First-principles data

La10S19 in P4_2/n, (101) surface plane, terminated by a half layer of S over LaS, from the bulk band edges / r2SCAN meta-GGA / VBM depth below vacuum: 4.93 eV
Ag3HfF7 in Cm, Ag_i center, at the chemical potential limit most favorable to the defect / r²SCAN with HSE06 band edges / formation energy (charge +1, Fermi level at VBM): -1.35 eV
BaCrF5 in P2_12_12_1, (110) surface plane, terminated by a half layer of F over a half layer of F and F, from the bulk band edges / HSE06 hybrid DFT / VBM depth below vacuum: 8.47 eV
Cu6SnWSe8 in F-43m, self-localized hole / r2SCAN meta-GGA (remark: no self-trapped carrier was found) / energy gain upon self-trapping: 0.00 eV
ZrRhSb in F-43m, interstitial H, in the growth that favours it most / r²SCAN with HSE06 band edges / formation energy (charge +1, Fermi level at VBM): 0.91 eV / formation energy (charge -1, Fermi level at VBM): 2.94 eV
Cs3AlTe3 in P21/c, (10-1) surface, ending in Te over Cs, Cs, Cs and Al, from the bulk band edges / r²SCAN+rVV10 / electron affinity χ: 1.22 eV
CrTe5 in P2/m / r²SCAN+rVV10 / net moment μ_net of the free-standing layer: 2.4 μB per formula unit / layer thickness d (between outermost atomic centres): 3.44 Å / d_interlayer (bulk): 5.87 Å / distance of closest approach between atoms of different layers: 3.25 Å
β-tellurium dioxide in Pbca, (021) surface plane, terminated by O over Te / r²SCAN+rVV10 / E_surf: 0.28 J m-2